crystal; space group; system; functional; result
In4Bi3; P21/m; (10-4) surface; r2SCAN+rVV10; work function 4.22 eV
Fe2Ga; P6_222; -; r²SCAN; mean atomic volume 12.5 A^3/atom